When Zr–O bond scission in Zr(OH)3-OZr(OH)3, a molecular model of ZrO2, via acidic hydrolysis with H3O⁺ in water (extra explicit H2O: 3, etchant: 1 mol/L, reaction type: hydrolysis) is calculated with LC-ωPBE-D3(BJ)/SMD//B3LYP-D4 (remark: this method missed its lab check; the change with temperature is unreliable; the metal has fewer neighbors than in many solids, so may react far more easily than its film; the metal may hold too few waters; ωB97M-V's barriers on metals are below measured ones; forms with a further bridge, which can be much lower, were left out), the base-10 logarithm of the per-bond Eyring rate in s⁻¹ at 80 °C and an etchant concentration of 1 mol L⁻¹ is 4.2 and the base-10 logarithm of the per-bond Eyring rate in s⁻¹ at 160 °C and an etchant concentration of 1 mol L⁻¹ is 5.6.
When a NaCl-type MgO–BeO superlattice with (110) orientation (P21 structure at zero stress, 4 + 2 cation planes per period, a ≤ b (pseudocubic)) is calculated with PBEsol on r²SCAN+rVV10 geometries (remark: this method missed its lab check), the high-frequency dielectric constant along a is 3.13, the electronic dielectric constant ε∞ along b is 3.09 and the ε^∞_cc is 3.12.
We ran rev-vdW-DF2 on the reaction NH3* + Cl* → NH2* + HCl* on Mo/N-terminated β-Mo2N(001) and found that its r(N···H) of the scissile bond in the transition structure is 2.11 angstrom, its forming H-Cl bond distance at the TS is 1.34 angstrom, its magnitude of the imaginary frequency at the transition state in the rigid-slab approximation is 38 cm^-1, its net adsorbate charge at the transition state from Bader analysis is -0.53 e and its change in forward activation energy on including zero-point energy is -0.14 eV.
We ran r2SCAN on an O atom (bonded to 2 In, 1 Ga and 1 Zn; to 3 In and 1 Zn without the defect; 2.96 Å from the defect) at interstitial H (charge -1; as a hydroxyl; nearest metals Zn at 2.4 Å, Ga at 2.5 Å, Ga at 2.6 Å, In at 2.8 Å and Ga at 2.8 Å) in amorphous In-Ga-Zn oxide (In:Ga:Zn = 2:1:2) (remark: not checked against measurements; a learned potential made the glass; the structure isn't a minimum in HSE06; it may ionize in a larger cell; metals trap two of the electrons, and in HSE06 such forms are almost never as stable as charge +1; includes a lasting rearrangement of the glass; without the cell's charged background, about 0.2 eV higher per unit of positive charge; with the core hole its sign may differ) and found that its initial-state contribution to the O 1s binding energy shift from the average over O atoms in the defect-free film is -0.31 eV and its O 1s binding energy shift in the initial-state approximation, relative to the same atom without the defect is 0.01 eV.
When gaseous PtCl2⁻ (doublet, anion of: platinum dichloride) is calculated with ωB97X-D3(BJ), the vibrational wavenumber in the harmonic approximation (mode 1 out of 4, lowest first) is 68 cm^-1, the vibrational wavenumber in the harmonic approximation (mode 2 out of 4, lowest first) is 89 cm^-1, the vibrational wavenumber in the harmonic approximation (mode 3 out of 4, lowest first) is 330 cm^-1 and the vibrational wavenumber in the harmonic approximation (mode 4 out of 4, lowest first) is 345 cm^-1.
When an O dangling bond (backed by one Si) with added H near the interface of SiO2 on Si(001) (model 4) (3.1 Å into the amorphous SiO2 from interface 2) is calculated with r2SCAN (remark: one site in one model; a lower structure may be missing; the same calculation in HSE06 missed its lab check), the energy of passivation with H2 molecules as the source or sink of atoms (EF midway between the Si VBM and CBM, negative if exothermic) is -1.59 eV.
We ran harmonic transition-state theory on r²SCAN+rVV10//rev-vdW-DF2 on the reaction Ta(NH)Cl4* → TaCl4* + NH* on N-terminated ε-TaN(10-11) (remark: the same calculation in rev-vdW-DF2 missed its lab check on barriers; a bond is so stretched that an adsorbate may be little more than its pieces; the barrier may be far too high, as the path may not begin at the reactant's lowest pose) and found that its log10 of the forward rate constant in s⁻¹ at 200 °C is -3.9, its log10 of the forward rate constant in s⁻¹ at 300 °C is -1.0 and its log10 of the forward rate constant in s⁻¹ at 400 °C is 1.0.
When a C atom (bonded to 3 H and N; one of 8 alike) of intact adsorbed Hf(NMe2)4 on uncovered (111) face of iridium (adsorption density 0.98 nm⁻²) is calculated with r²SCAN+rVV10, the min. C-H bond distance is 1.09 angstrom, the largest bonded C–H distance is 1.10 angstrom, the length of the C–N bond is 1.47 angstrom and the vertical distance above the highest heavy atom of the adsorbate-free surface is 2.8 angstrom.
When gaseous B2H6 (name: diborane) is calculated with ωB97M-V//ωB97X-D3(BJ), the H 1s weight in the hole orbital created by vertical ionization is 56 %, the B 2p weight in the hole orbital created by vertical ionization is 40 % and the r_rms of the orbital vacated on vertical ionisation is 1.8 angstrom.
When electron-induced ion-pair dissociation of gaseous Si2H4 into SiH2⁺ and SiH2⁻ (parent molecule: disilene) is calculated with r²SCAN-D4//ωB97X-D3(BJ) (remark: not checked against measurements), the 0 K thermochemical limit for the reaction is 10.48 eV.
We ran LAK + a wind-force scattering model on a single Zr self-diffusion hop by the vacancy mechanism in orthorhombic ZrSi2 (Cmcm, #63) (hop length 3.69 Å, hop vector (-1, 0, 0) in units of the lattice vectors a, b, c) (remark: the same calculation in r2SCAN missed its lab check; its sign is often wrong in transition metals) and found that its wind effective charge–resistivity product K for current along the hop direction (negative if the atom is pushed with the electrons) is -185 μΩ-cm.
When adsorbed BH3 on bare Mo(110) (adsorbed as the whole molecule, 0.89 per square nanometre) is calculated with rev-vdW-DF2, the shortest B_ads–Mo_surf bond distance is 2.29 angstrom.
When a random zinc-blende In0.75Ga0.25P alloy is calculated with r2SCAN, the cell parameter a is 5.791 angstrom, the mean d(Ga-P) is 2.394 angstrom and the mean d(In-P) is 2.548 angstrom.
We ran rev-vdW-DF2 on the reaction CH3OH* → CH3* + OH* on Ni(111) (remark: this method missed its lab check) and found that its activation barrier relative to the adsorbed reactant is 1.63 eV and its energy of the activated complex relative to the reactant in the gas phase is 1.06 eV.
We ran DD-PBE0 on HSE06 geometries on Cr substituting for Ga in wurtzite GaN (P63mc, #186) (charge +1, spin 1, about C3v symmetry, nucleus: Ga with 4 N at 1.94 to 1.95 Å, 5.52 Å from the atom with the most spin, mean of 3 alike) (remark: the isotropic part lacks core polarization) and found that its gallium-69 contact hyperfine constant is 1.10 MHz and its anisotropic part (A∥ − a_iso)/2 of the ⁶⁹Ga hyperfine interaction is 0.12 MHz.
We ran transition-state theory on ωB97M-V//r²SCAN+rVV10 with a CCSD(T) cluster correction on the reaction O-SiHMe2* + H2O → O-SiMe2(OH)* + H2 (co-reactant's ligand exchange; following O-H* + SiH2Me2 → O-SiHMe2* + H2; the grafted Si is bonded to one O of the surface) on amorphous SiO2 with 4.1 OH per nm² (1.45 nm² cell) (remark: r2SCAN+rVV10 missed its lab check on barriers; one patch of a glass that a learned potential made) and found that its log10 of the rate coefficient in s⁻¹ for crossing the barrier out of the adsorbed state at 300 °C is -2.1 and its log10 of the rate coefficient in s⁻¹ for crossing the barrier out of the adsorbed state at 400 °C is -0.3.